First-principles data

mBJ gives Mg3ZnSe2S2 [Cmm2] (1 + 1 superlattice) an onset of strong absorption (10 per μm) of 4.798 eV, a reflectance at 589 nm of 12.21 %, a refractive index at 589 nm of 2.074, an extinction coefficient at 589 nm of 0.000, a refractive index at 193 nm of 2.846 and an extinction coefficient at 193 nm of 1.157.
mBJ predicts that SnSiO4 [Cmmm] has an onset of strong absorption (10 per μm) of 5.841 eV, a reflectance at 589 nm of 7.975 %, a refractive index at 589 nm of 1.787, an extinction coefficient at 589 nm of 0.000, a refractive index at 193 nm of 2.018 and an extinction coefficient at 193 nm of 0.218.
HSE06 predicts that ZnCdC2N4 [R-3m] (superlattice with 1/1 periodicity) has an onset of strong absorption (10 per μm) of 5.216 eV, a reflectance at 589 nm of 12.52 %, a refractive index at 589 nm of 2.095, an extinction coefficient at 589 nm of 0.000, a refractive index at 193 nm of 2.161 and an extinction coefficient at 193 nm of 1.381.
PBEsol predicts that Cu4Ge2TeSSe4 [Cm] (superlattice with 1/1 periodicity) has an onset of strong absorption (10 per μm) of 0.888 eV, a reflectance at 589 nm of 35.55 %, a refractive index at 589 nm of 3.232, an extinction coefficient at 589 nm of 1.466, a refractive index at 193 nm of 2.088 and an extinction coefficient at 193 nm of 1.970.
HSE06 gives CuHg2BSe4 [I-4] an onset of strong absorption (10 per μm) of 1.831 eV, a reflectance at 589 nm of 32.59 %, a refractive index at 589 nm of 3.534, an extinction coefficient at 589 nm of 0.644, a refractive index at 193 nm of 2.173 and an extinction coefficient at 193 nm of 1.840.
MS-PBEl gives ZrS2 (zirconium sulfide) [Fm-3m] an onset of strong absorption (10 per μm) of 1.460 eV, a reflectance at 589 nm of 36.26 %, a refractive index at 589 nm of 3.791, an extinction coefficient at 589 nm of 0.915, a refractive index at 193 nm of 1.053 and an extinction coefficient at 193 nm of 2.198. In the lab, ZrS2 (P-3m1) shows a refractive index of 1.74 (along c).
PBEsol predicts that ScN [P42/mnm] has an onset of strong absorption (10 per μm) of 3.054 eV, a reflectance at 589 nm of 23.32 %, a refractive index at 589 nm of 2.868, an extinction coefficient at 589 nm of 0.000, a refractive index at 193 nm of 2.198 and an extinction coefficient at 193 nm of 1.963. Experimentally, ScN (Fm-3m) has a refractive index of 2.46.
r²SCAN predicts that K6OSeS [P3m1] (1 + 1 superlattice) has an onset of strong absorption (10 per μm) of 3.341 eV, a reflectance at 589 nm of 11.38 %, a refractive index at 589 nm of 2.018, an extinction coefficient at 589 nm of 0.001, a refractive index at 193 nm of 1.556 and an extinction coefficient at 193 nm of 1.552.
LDA gives cubic BAs an onset of strong absorption (10 per μm) of 3.355 eV, a reflectance at 589 nm of 30.07 %, a refractive index at 589 nm of 3.429, an extinction coefficient at 589 nm of 0.000, a refractive index at 193 nm of 2.291 and an extinction coefficient at 193 nm of 3.317. As measured, it has a refractive index of 3.04 (zincblende, at 908 nm).
PBEsol gives delafossite CuAlO2 [R-3m] an onset of strong absorption (10 per μm) of 2.594 eV, a reflectance at 589 nm of 21.98 %, a refractive index at 589 nm of 2.765, an extinction coefficient at 589 nm of 0.000, a refractive index at 193 nm of 1.589 and an extinction coefficient at 193 nm of 0.793.
PBEsol gives ScGaN2 (scandium gallium nitride) [Pmc2_1] an onset of strong absorption (10 per μm) of 3.618 eV, a reflectance at 589 nm of 22.20 %, a refractive index at 589 nm of 2.782, an extinction coefficient at 589 nm of 0.000, a refractive index at 193 nm of 2.093 and an extinction coefficient at 193 nm of 1.935.
LDA gives Cs3Rb3TeSe5 [P31m] (superlattice with 1/1 periodicity) an onset of strong absorption (10 per μm) of 2.156 eV, a reflectance at 589 nm of 24.02 %, a refractive index at 589 nm of 2.860, an extinction coefficient at 589 nm of 0.396, a refractive index at 193 nm of 1.343 and an extinction coefficient at 193 nm of 0.823.
GW (G₀W₀@HSE06) gives PbSeS [P2_12_12] (superlattice with 2/2 periodicity) an onset of strong absorption (10 per μm) of 1.590 eV, a reflectance at 589 nm of 29.36 %, a refractive index at 589 nm of 3.104, an extinction coefficient at 589 nm of 0.856, a refractive index at 193 nm of 1.637 and an extinction coefficient at 193 nm of 1.942.
PBEsol+D3(BJ) gives Cu2AlGaS4 (copper aluminum gallium sulfide) [I-4] (superlattice with 1/1 periodicity) an onset of strong absorption (10 per μm) of 2.333 eV, a reflectance at 589 nm of 28.74 %, a refractive index at 589 nm of 3.301, an extinction coefficient at 589 nm of 0.177, a refractive index at 193 nm of 2.325 and an extinction coefficient at 193 nm of 1.894.
r²SCAN gives Pb3SnS2Te2 [Cm] an onset of strong absorption (10 per μm) of 1.375 eV, a reflectance at 589 nm of 52.79 %, a refractive index at 589 nm of 5.567, an extinction coefficient at 589 nm of 2.009, a refractive index at 193 nm of 1.006 and an extinction coefficient at 193 nm of 1.718.
TPSSh gives La4Se3S3 [Pm] (superlattice with 1/1 periodicity) an onset of strong absorption (10 per μm) of 2.867 eV, a reflectance at 589 nm of 26.12 %, a refractive index at 589 nm of 3.087, an extinction coefficient at 589 nm of 0.099, a refractive index at 193 nm of 2.141 and an extinction coefficient at 193 nm of 2.125.